Simulation summary

crystal	case	theory	remark	mean polar displacement Δ_Hf along a [Å]	site-averaged Hf polar displacement δb [Å]	mean Hf polar displacement along the c axis [Å]	point-charge polarization with formal ionic charges [μC/cm²]
Zn-alloyed SrHfO₃ perovskite with 1 Zn on the Sr sublattice per 8 formula units	unstressed, Pm symmetry, axes ordered a ≤ b ≤ c (pseudocubic)	r²SCAN+rVV10	not checked against measurements; includes local shifts around the defects	0.021	0.046	0.000	12.6